DFT results

Compound; Space group; Case; Theory; Remark; E_f [eV atom⁻¹]; experiment
trigonal CrTiNbN3; P-3m1; P-3m1 configuration, 0% heteroatomic pairs; PET-OMat-S (machine-learned potential); -; -1.04; -
orthorhombic Pb3CdSn2Te6; Cmmm; -; DFT (PBEsol); -; -0.31; -
TaTi2N3; R32; -; PET-OMat-S (machine-learned potential); -; -1.42; -
monoclinic Sn2PbSi; P2_1/m; -; DFT (LDA); -; 0.17; -
monoclinic GeSi2N4; P2_1/m; -; PET-OMAD-S (machine-learned potential); -; -0.90; -
Mo6PtAl; Pm-3; -; PET-OMat-S (machine-learned potential); -; -0.20; -
AlB5N6; Amm2; -; r2SCAN+D3(BJ); doubtful: it includes the strain energy of another functional's geometry; -1.16; -
rhombohedral Co5Pd; R32; -; BLYP; doubtful: it includes the strain energy of another functional's geometry; 0.13; -
δ-VN; -; -; MS2; doubtful: it includes the strain energy of another functional's geometry; -0.99; formation enthalpy -217.1 kJ/mol (298.15 K)
orthorhombic RbB3C5; Amm2; -; SevenNet-l3i5 (machine-learned potential); -; 0.08; -
orthorhombic Ta2O5; Pmmn; -; DFT (r2SCAN); doubtful: it includes the strain energy of another functional's geometry; -3.10; Ta2O5 (phase not stated): formation enthalpy -2031.8 kJ/mol
alpha-cristobalite GeO2; -; -; DFT (PBE); -; -1.43; GeO2 (phase not stated): formation enthalpy -580 kJ/mol (298 K)
trigonal Pt7Ge2Si2; P3m1; -; WC; doubtful: it includes the strain energy of another functional's geometry; -0.44; -
zeta′-Ag2Ga; -; -; DFT (PBE); doubtful: it includes the strain energy of another functional's geometry; -0.04; -
Zr5C2N3; C2/m; -; PET-OMat-S (machine-learned potential); -; -1.50; -
rhombohedral CuMnS2; R-3m; -; DFT (PBEsol); "not the ground state; doubtful: it includes the strain energy of another functional's geometry"; -0.43; -
Cr10FeSb6; P-31m; -; DFT (PBE); -; 0.38; -
t-ZrO2; -; -; AM05; -; -3.50; ZrO2 (phase not stated): formation enthalpy -1097 kJ/mol (298 K)
cubic Na2Cd3Te4; P-43m; -; rSCAN; -; -0.69; -
orthorhombic FeCoSi; Pnma; -; DFT (PBE); -; -0.38; -
tetragonal Ti2AgZn; P4/mmm; -; MACE-MPA-0 (machine-learned potential); -; -0.05; -
orthorhombic NiFeAlO4; Imma; -; PBE+U; -; -2.16; -
orthorhombic Pb2BiNbO6; Pmm2; -; DFT (PBE); doubtful: it includes the strain energy of another functional's geometry; -1.59; -
tetragonal CsKMgS2; P-4m2; -; DFT (PBEsol); -; -0.85; -
hexagonal AlBNSb; P-6m2; -; PBE+D3(BJ); -; 0.42; -
monoclinic Ti3VSi8; Cm; -; DFT (PBE); -; -0.49; -
hexagonal PaN; P6_3/mmc; -; DFT (r2SCAN); -; -1.28; -
NaSbTe2; P4/mmm; -; DFT (PBE); doubtful: it includes the strain energy of another functional's geometry; -0.34; -
rhombohedral ZnSb2TiS6; R3; -; DFT (PBEsol); -; -0.63; -
monoclinic ordered Mg0.375Zn0.625O; Cm; -; vdW-DF2; -; -2.23; -
W2Nb2SeTe7; P3m1; -; PET-OMat-S (machine-learned potential); doubtful: it includes the strain energy of another functional's geometry; -0.29; -
monoclinic ordered AlTe0.5Se0.5; Cm; -; PET-OMat-S+D3(BJ) (machine-learned potential); -; -0.45; -